gaseous CoCp(NMe3), name: (cyclopentadienyl)(trimethylamine)cobalt | ωB97X-D3(BJ) | Hirshfeld atomic charge of Co 0.04 e | Hirshfeld partial charge on the cyclopentadienyl (Cp) ligand -0.31 e | Hirshfeld charge on the trimethylamine ligand 0.27 e | Hirshfeld spin density on Co 1.85 | cyclopentadienyl ligand spin population from Hirshfeld analysis 0.10 | Hirshfeld unpaired-spin population on trimethylamine 0.06